Cl-modified (100) Si (2×1 reconstruction, starting termination of one H per dimer atom, 1.7 Cl-for-H substitutions per nm²), recoil ejection of Cl from the surface, kick along the outward normal to the Cl atom, which has 1 Cl-Si bond to the surface and is outermost, 1.18 nm² cell at 0 K | RPBE on r2SCAN geometries (remark: the same calculation in r2SCAN missed its lab check on differences between elements' cohesive energies) | ΔE for removal of neutral Cl to infinity (all atoms frozen) 3.90 eV